Calculated properties

YAuGa6 [P4/mmm], Pd substituting for Au, 1 in 4 / SOGGA11 / average DOS within approximately ±0.4 eV of the Fermi level 0.287 states/eV per atom
tetragonal Ba-Ca-Pb compound BaCaPb [P4/nmm], (101) surface plane, thickness t = 17.8 Å / HSE06 (remark: doubtful: the gap is so narrow that the bands may be crossed or inverted) / calculated lowest direct band-gap energy E_dir 0.252 eV
monoclinic Y3GeTe2 [C2/m] / optPBE-vdW / average DOS within approximately ±0.4 eV of the Fermi level 0.345 states/eV per atom
trigonal Li2SrSe2 (lithium strontium selenide) [P-3m1], (11-20) surface plane, thickness t = 10.7 Å / PBEsol / surface energy σ 0.60 J/m²
cubic BaSnO3, Cr_Sn defect, on 1 of 8 sublattice sites / LDA+U / total spin magnetic moment of the cell 2 μB / largest single-site spin moment (m_max) 2.388 μB
Zr3RuO, (110) film, about 9 Å thick (on the ordered crystal's own axes), with Ti for the outermost Zr / r²SCAN / average DOS within approximately ±0.2 eV of the Fermi level 0.836 states/eV per atom
hexagonal Ca-Y-Ag compound CaY2Ag6 [P6/mmm] / PET-OMat-S (machine-learned potential) / E_f -0.28 eV atom⁻¹
tetragonal KNaCdSnS4 [I-4], (100) surface plane, thickness t = 17.4 Å / PBEsol / IP 6.08 eV
monoclinic ordered YSc4Al0.5Ga0.5N6 [Cm] / PET-OMat-S+D3(BJ) (machine-learned potential) / bulk modulus B0 199 GPa
tetragonal ordered ZnGe0.5Si0.5N2 [I-4], In_Ge defect, on 1 of 4 sublattice sites / r²SCAN / total spin magnetic moment of the cell 0.998 μB / largest single-site spin moment (m_max) 0.123 μB
monoclinic CaZnAs (calcium zinc arsenide) [C2/m] / PET-OMAD-S (machine-learned potential) / bulk modulus B0 52 GPa
tetragonal YbNi2Si2 (ytterbium nickel silicide) [I4/mmm], (100) surface plane, thickness t = 3.9 Å / PBEsol / WF 4.16 eV
Mn2As2O7 [C2/m], (110) surface, 10.4 Å film / PBEsol+DMFT (remark: not the ground state) / largest long-lived d-shell local moment in the paramagnetic state 4.872 μB / largest equal-time local magnetic moment of any d shell 4.885 μB
rhombohedral Ta2Cr2O11 (tantalum chromium oxide) [R-3m] / r2SCAN+D3(BJ) (remark: doubtful) / me* 1.12 m₀
CoIrF6 [R-3] / PBEsol / average DOS within approximately ±0.4 eV of the Fermi level 0.776 states/eV per atom / degree of spin polarisation around EF -55.88 % / largest single-site spin moment (m_max) 2.743 μB
hexagonal Hf4C2SbAs [P-6m2], (11-20) surface plane, thickness t = 5.1 Å / HSE06 (remark: doubtful: it includes the strain energy of another functional's geometry) / surface energy σ 2.08 J/m²
cubic Zn-In compound ZnIn7 [Fm-3m], Ni_Zn defect, on 1 of 4 sublattice sites / PBEsol / average DOS within approximately ±0.4 eV of the Fermi level 0.515 states/eV per atom
triclinic Ag-Al compound Ag7Al3 [P-1] / LDA / calculated energy gap 0.00 eV
monoclinic Tl2TiCl2Br4 [C2/m], (001) surface plane, thickness t = 11.7 Å / HSE06 / conduction band minimum below the vacuum level 4.54 eV
La-Y-Sc compound LaY2Sc2, film, in (101) orientation,, slab thickness of about 12 Å, indexed in the ordered cell, Sc atoms nearest the surface replaced with Hf / PBEsol / average DOS within approximately ±0.2 eV of the Fermi level 1.693 states/eV per atom
rhombohedral BaCu4P2 (barium copper phosphide) [R-3m] / PBEsol / average DOS within approximately ±0.2 eV of the Fermi level 0.287 states/eV per atom / polycrystalline shear modulus in the Voigt-Reuss-Hill approximation 28.81 GPa / polycrystalline Young's modulus (Hill) 78.83 GPa / elastic stiffness coefficient c11 172.8 GPa / elastic stiffness coefficient c12 82.49 GPa / elastic stiffness coefficient c13 57.98 GPa
Co2As [P-62m] / PBEsol / a-axis length 5.903 Å / lattice parameter c 3.472 Å; vs experiment: a = 6.066, c = 3.557 Å (Fe2P type)
orthorhombic Co5Ni3B4 (cobalt nickel boride) [Amm2] / PBEsol / V/N 8.4 Å3/atom
orthorhombic ZrMoO4 (zirconium molybdenum oxide) [Cmmm] / OFR2 / average DOS within approximately ±0.4 eV of the Fermi level 0.316 states/eV per atom / degree of spin polarisation around EF 97.28 % / largest single-site spin moment (m_max) 1.709 μB
orthorhombic UCrC2 (uranium chromium carbide) [Pnma], Si_C defect (6-fold site), on 1 of 16 sublattice sites / r2SCAN+rVV10 / average DOS within approximately ±0.4 eV of the Fermi level 0.939 states/eV per atom
Mn2AgAl3 [P4/mmm] / PET-OMat-S (machine-learned potential) / bulk modulus B0 119 GPa
triclinic Al2SnSi3O11 [P1] / MGGAC / calculated energy gap 3.38 eV
AlCl3 [R-3], sheet, 3 layers / HSE06+D3 / cleaving energy 0.15 J/m²
orthorhombic MnPt3O6 (manganese platinum oxide) [Cmmm], neutral Vac_O defect (3-fold site), supercell size: 30 atoms / PBEsol (remark: not the ground state; doubtful: the moment doesn't fit the electron count, so bands are partly filled on this k-mesh) / average DOS within approximately ±0.4 eV of the Fermi level 0.243 states/eV per atom / degree of spin polarisation around EF 22.94 % / total spin magnetic moment of the cell 13.38 μB / largest single-site spin moment (m_max) 4.189 μB
monoclinic LuWO4 (lutetium tungsten oxide) [P2/c], (010) surface plane, thickness t = 16.4 Å / HSE03 (remark: doubtful: it includes the strain energy of another functional's geometry) / surface energy σ 0.63 J/m²
MgIrP [P31m] / PBEsol / average DOS within approximately ±0.4 eV of the Fermi level 0.265 states/eV per atom
CaLa2Zn [P4/mmm], neutral Ca vacancy, 32-atom cell / r²SCAN / average DOS within approximately ±0.4 eV of the Fermi level 1.114 states/eV per atom